DFT results

crystal  symmetry  functional  NN B–B separation [Å]  dNN(Co–B) [Å]  dNN(Ca–B) [Å]
CaCo4B4  P42/n  DFT (r2SCAN)  1.77  1.96  2.71